We ran r2SCAN+rVV10 on SnAu2Cs2S4 (Fddd, no. 70) and found that its bulk modulus is 20 GPa.

We ran DFT-r2SCAN on Tb2C2Te (C2/c, no. 15) (remark: 4f moments left out) and found that its net magnetic moment is 0.0 μB per atom.

We ran DFT-HSE06 on TiAs2O5 (P21/c, no. 14) and found that its formation energy is -1.9 eV per atom.

When Mg3Cu4TeO8 (C2/m, no. 12) is calculated with DFT-HSE06, the computed band gap is 1.7 eV.